Simulation summary

SCAN+rVV10 run on Zn3SiSe2F6 (space group #164) finished: theoretical energy band gap = 3.2 eV
HSE06 run on Ti2NiZn5 (space group I4/mmm), +0.5% biaxial strain in the (110) plane finished: theoretical energy band gap = 0.0 eV
PBEsol+DMFT run on LaMoO4 (space group #88) finished: theoretical energy band gap = 0.0 eV
DSH run on SrPtF6 (space group #225), +4.5% (001) biaxial strain, out-of-plane dimension fixed finished: theoretical energy band gap = 9.3 eV
HSE06 run on CsKNa2Mg4P4 (space group I4mm) finished: theoretical energy band gap = 1.9 eV
HSE06 run on ScTaPt4Ga2 (space group P-6m2), on the lattice of ScTaNi4Ga2 finished: theoretical energy band gap = 0.0 eV
HSE06 run on HfTi2N3 (space group #11) finished: theoretical energy band gap = 0.0 eV
HSE06 run on Mg5Ag3 (space group #65) finished: theoretical energy band gap = 0.0 eV
Hartree-Fock run on MgCd5S2Te4 (space group P3m1) finished: theoretical energy band gap = 6.8 eV
LDA run on Ru6CoCu (space group #200) finished: theoretical energy band gap = 0.0 eV
rev-vdW-DF2 run on BAl5N5Sb (space group P3m1) finished: theoretical energy band gap = 0.0 eV
HSE06 run on LaCdPSe (space group R-3m) finished: theoretical energy band gap = 1.5 eV
GGA-PBEsol run on Sn8Si7C (space group #160), at a pressure of 2 GPa finished: theoretical energy band gap = 0.0 eV
SCAN0 run on Sc6WO12 (space group R-3), +1% uniaxial strain along [1-100] finished: theoretical energy band gap = 5.7 eV
GW (G0W0 from r2SCAN) run on Mn3WO6 (space group #148), [11-20] axis strained uniaxially by -0.5% (remark: not the ground state) finished: theoretical energy band gap = 2.1 eV
RS-DDH run on InSeCl7 (space group P1) finished: theoretical energy band gap = 5.0 eV
v2-sregTM run on ZrNb2ReS8 (space group #156), [1-100], [11-20] shear strain component = +6.75% finished: theoretical energy band gap = 0.0 eV
HSE06 run on InCo2AsP (space group Fmm2), on the lattice of MgCo2AsP finished: theoretical energy band gap = 0.0 eV
WC run on K2SrPbSn2O7 (space group #143) finished: theoretical energy band gap = 2.8 eV
LAK run on SnCdTeSe (space group #123), at a pressure of 3 GPa finished: theoretical energy band gap = 0.0 eV
HSE06 run on LuHOSe (space group P21/m) finished: theoretical energy band gap = 3.2 eV
HSE06 run on La6Co2Ni (space group #162) finished: theoretical energy band gap = 0.0 eV
HSE06 run on KSc2NbO6 (space group #12) finished: theoretical energy band gap = 4.9 eV
r²SCAN run on CoPd3 (space group #59), parallel spin configuration finished: theoretical energy band gap = 0.0 eV